cubic BaSrZnSeO6 (F-43m, cubic) was studied in GGA-PBEsol (remark: doubtful: the cell and its end members may not have kept one structure), where its alloy formation enthalpy from the Fm-3m parent compounds Ba2ZnSeO6 and Sr2ZnSeO6 equals 9.473 meV/atom.